Calculated properties

Calculations on trigonal zirconium vanadium chloride ZrVCl6 in P-31c, No. 163 with r2SCAN+D3 yield an atomic volume of 24.5 Å^3/atom. Calculations on tetragonal silver cadmium aluminum selenide AgCd2AlSe4 in I-42m, No. 121 with r²SCAN yield a κ_lat along the a axis at 300 K from the phonon Boltzmann equation in r2SCAN of 1.94 W/m-K, a b-axis κ_l at T = 300 K obtained by solving the BTE with the r²SCAN functional of 1.94 W/m-K, a lattice thermal conductivity along the c axis at 300 K (BTE, r2SCAN) of 1.93 W/m-K, a phonon MFP at 50% of cumulative κ_L at 300 K from the Boltzmann transport equation with r2SCAN of 100.4 nm, a κ_L (avg., isotopically pure, 300 K, r2SCAN-BTE) of 1.95 W/m-K and a fractional four-phonon contribution to the inverse lifetime of heat-carrying phonons at 300 K from Boltzmann transport theory at the r2SCAN level of 31.2 %.